Calculated properties

We ran B3LYP-D4/C-PCM on the second transition state in the aqueous oxidation of the Ge-Si bond of Ge(OH)3-SiH3 (a cluster model of SiGe) by peracetic acid (3 further explicit waters, etchant at 1 mol/L, multistep oxidation; at this point: Ge-O forms, O-O breaks and H transfer) and found that its Ge(central)–Si(leaving) bond length is 3.183 Å, its magnitude of the imaginary frequency ν‡ is 385 1/cm, its length of the partially formed Ge-O bond is 2.430 Å and its bond angle between the attacking and departing groups is 33 degrees.
We ran B3LYP-D4/C-PCM on the third intermediate in the aqueous oxidation of the Ge-Si bond of Ge(SiH3)2(OH)-SiH3 (a cluster model of SiGe) by H2O2 (3 further explicit waters, etchant at 1 mol/L, multistep oxidation; at this point: with the bond broken and nothing in its place) and found that its Ge(central)–Si(leaving) bond length is 4.390 Å.
We ran B3LYP-D4/C-PCM on the transition state in the aqueous cleavage of the Ge-Si bond of Ge(SiH3)3-SiH3 (a cluster model of SiGe) by HF2⁻ with NH4⁺ (3 further explicit waters, etchant at 1 mol/L, its parts already together, direct path with no adduct; at this point: Ge-F forms, Si-F forms, Ge-Si breaks and H transfer) and found that its Ge(central)–Si(leaving) bond length is 3.276 Å, its magnitude of the imaginary frequency ν‡ is 423 1/cm, its length of the partially formed Ge-F bond is 1.943 Å and its bond angle between the attacking and departing groups is 174 degrees.